{"compound": "RbHoO2", "space_group": "R-3m", "method": "r²SCAN", "V_zz(Rb) [×10²¹ V/m²]": -13.2, "Rb-site field-gradient asymmetry parameter": 0.00, "abs(C_Q) for Rb [MHz]": 42.7, "highest nuclear quadrupole resonance frequency of rubidium [MHz]": 21.3, "V_zz(O) [×10²¹ V/m²]": 0.161, "O-site field-gradient asymmetry parameter": 0.00}